When cesium magnesium ferrocyanide (Cs2MgFe(CN)6) (Fm-3m) is calculated with r2SCAN+rVV10, the energy of the self-trapped hole level above the valence band maximum is 0.97 eV and the self-trapping energy EST of a hole is 0.42 eV.
We ran DFT-r2SCAN on Sr6Y2Al4O15 (C2) and found that its energy of the self-trapped hole level above the valence band maximum is 2.40 eV and its self-trapping energy EST of a hole is 1.044 eV.
We ran DFT-r2SCAN on BaCa2(CO3)2F2 (Cmcm) and found that its energy of the self-trapped hole level above the valence band maximum is 2.29 eV and its self-trapping energy EST of a hole is 0.97 eV.
When MgZr2O5 (Cmcm) is calculated with DFT-r2SCAN, the energy of the self-trapped hole level above the valence band maximum is 2.30 eV and the self-trapping energy EST of a hole is 0.77 eV.
When Mg2AuAlS4 (I-42m) is calculated with DFT-r2SCAN, the energy of the self-trapped hole level above the valence band maximum is 0.63 eV and the self-trapping energy EST of a hole is 0.22 eV.
We ran DFT-r2SCAN on ilmenite sodium metabismuthate and found that its energy of the self-trapped hole level above the valence band maximum is 1.99 eV and its self-trapping energy EST of a hole is 0.67 eV.
We ran DFT-r2SCAN on Y6TeO12 (R-3) and found that its energy of the self-trapped hole level above the valence band maximum is 1.99 eV, its self-trapping energy EST of a hole is 0.74 eV and its STH level depth on oxygen is 1.99 eV.
When Rb3K3Se2S4 (P-62m) is calculated with r2SCAN+rVV10, the energy of the self-trapped hole level above the valence band maximum is 0.88 eV and the self-trapping energy EST of a hole is 0.335 eV.
We ran DFT-r2SCAN on sodium cyanate (NaOCN) (R3m) and found that its energy of the self-trapped hole level above the valence band maximum is 1.60 eV and its self-trapping energy EST of a hole is 0.63 eV.
When NdBi2TiNbO9 (P2_1) is calculated with DFT-r2SCAN, the energy of the self-trapped hole level above the valence band maximum is 1.23 eV and the self-trapping energy EST of a hole is 0.474 eV.
We ran r2SCAN+rVV10 on xenon(II) fluoride nitrate (XeNO3F) (P2_1/c) and found that its energy of the self-trapped hole level above the valence band maximum is 1.81 eV and its self-trapping energy EST of a hole is 0.766 eV.
We ran DFT-r2SCAN on LaSb3O9 (Cmcm) and found that its energy of the self-trapped hole level above the valence band maximum is 1.56 eV and its self-trapping energy EST of a hole is 0.431 eV.